Crystal & Symmetry & Case & Theory & Remark & Result \\
\hline
silica & No. 154 & diffusion of interstitial bromine, α-quartz, +1 charge state & r2SCAN meta-GGA & - & migration barrier (along [0 0 1]) 0.47 eV; upper bound on the migration barrier (in all three dimensions) 2.11 eV \\
calcium amidoborane & No. 5 & - & HSE06 hybrid DFT & - & calculated layer band gap 5.28 eV \\
K2NiF4-type calcium orthogermanate & - & oxygen self-interstitial (O_i), under the most favorable growth conditions for the defect & r2SCAN with HSE06 band edges & further charges may be stable & formation energy with Fermi level in mid gap 2.24 eV \\
Li8Bi2PdO10 (0 0 1) surface & No. 12 & Li-terminated, with O beneath & r2SCAN meta-GGA & - & tensile surface stress averaged over directions -0.1 N/m \\
Bi4V2O11 & No. 8 & substitutional fluorine impurity at the oxygen site (F_O), 4b lattice site, (x, y, z) = (0.32, 0.25, 0.71), growth limit where this defect forms most easily & r2SCAN with HSE06 band edges & further charges may be stable; The perfect crystal gains by a distortion that a defect or a carrier set off in another calculation, so it is probably unstable at 0 K, and these numbers are for the undistorted form & formation energy with Fermi level in mid gap -0.09 eV \\
(Ga0.625Co0.375)2O3 & No. 12 & statistically disordered mixed crystal & HSE06 hybrid DFT & - & calculated band gap 2.97 eV \\
Ca2Ga2O5 (0 1 0) surface & No. 46 & terminated by half a plane of O, with O beneath, from the bulk band edges & HSE06 hybrid DFT & - & ionization potential 7.21 eV \\
X1-lanthanum oxyorthosilicate & - & silicon vacancy (V_Si) & HSE06 hybrid DFT & - & transition level above valence band (0/-2) 2.32 eV; transition level below conduction band (0/-2) 3.92 eV; transition level above valence band (-2/-4) 2.74 eV; transition level below conduction band (-2/-4) 3.50 eV \\
Zr2CO (10-11) surface & No. 166 & Zr-terminated, with C beneath & r2SCAN meta-GGA & - & work function 3.14 eV \\
MgCd2Te3 (0 1 0) surface & No. 9 & MgCdTe2-terminated, with MgCdTe2 beneath, from the bulk band edges & r2SCAN+rVV10 & - & ionization potential 5.75 eV \\
LiTlS & P4/nmm & interstitial Li, in the growth that favours it most & r2SCAN+rVV10 with HSE06 band edges & - & formation energy with Fermi level in mid gap 0.63 eV \\
Rb2Bi2(SeO3)3F2 & No. 8 & hydrogen interstitial defect (H_i), under the most favorable growth conditions for the defect & r2SCAN with HSE06 band edges & - & formation energy with Fermi level in mid gap 1.03 eV \\
InAlP2 & I-42d & (101) surface, ending in half a plane of P over In & r2SCAN meta-GGA & - & outer atoms move out from slab middle (P) -0.37 Å \\
GaAl2As3 & No. 9 & - & r2SCAN with HSE06 band edges & - & p type limit above valence band -0.45 eV; n type limit below conduction band -0.15 eV \\
Ag2RhF5 (0 0 1) surface & No. 63 & AgF2-terminated, with RhF beneath & r2SCAN meta-GGA & - & outer atoms move out from slab middle (Ag) -0.25 Å \\
corundum-type indium oxide & - & oxygen self-interstitial (O_i) & r2SCAN with HSE06 band edges & - & transition level above valence band (+2/+1) 0.46 eV; transition level below conduction band (+2/+1) 2.28 eV; transition level above valence band (+1/0) 1.06 eV; transition level below conduction band (+1/0) 1.68 eV \\
strontium selenite (0 0 1) surface & No. 11 & O-terminated, with Se beneath, from the bulk band edges & HSE06 hybrid DFT & - & electron affinity 1.24 eV \\
Ti4InGaN2 (10-11) surface & No. 187 & In-terminated, with Ti beneath and, on the other side, N-terminated, with Ga beneath & r2SCAN meta-GGA & - & mean surface energy 1.84 J/m²; mean tensile surface stress averaged over directions 1.3 N/m \\
La5Si3O13 (10-11) surface & No. 176 & terminated by half a plane of O, with La, O, half a plane of O and LaSiO beneath & r2SCAN meta-GGA & - & surface energy 0.73 J/m² \\
c-boron nitride & - & hydrogen interstitial defect next to the boron vacancy (H_i–V_B) & r2SCAN meta-GGA & - & transition level above valence band (+1/0) -0.15 eV; transition level above valence band (0/-1) 1.42 eV; transition level above valence band (-1/-2) 2.10 eV \\
chalcopyrite zinc tin nitride & - & nitrogen self-interstitial (N_i), chemical potentials set by the host's decomposition products & r2SCAN with HSE06 band edges & further charges may be stable & formation energy with Fermi level at valence band top (charge +3) 1.72 eV; formation energy with Fermi level at valence band top (charge +2) 1.60 eV; formation energy with Fermi level at valence band top (charge +1) 2.36 eV \\
SnTaO3 & No. 5 & hydrogen interstitial defect (H_i), under the most favorable growth conditions for the defect & r2SCAN with HSE06 band edges & - & formation energy with Fermi level at valence band top (charge +1) -0.04 eV; formation energy with Fermi level at valence band top (charge 0) 0.02 eV \\
Rb3Cu2Cl7 & Ccce & (010) surface, ending in Cl over Rb, from the bulk band edges & HSE06 hybrid DFT & - & electron affinity 3.61 eV \\
B4 zinc oxide & - & oxygen vacancy next to a substitutional chlorine impurity at the oxygen site (V_O–Cl_O) & r2SCAN meta-GGA & - & lowest energy found relative to the nearest pair (charge +3, 4.56 Å apart) -0.16 eV \\